B3LYP gives orthorhombic Pb2(VO)3(SeO3)5 (No. 62) a heat of formation of -1.50 eV atom⁻¹.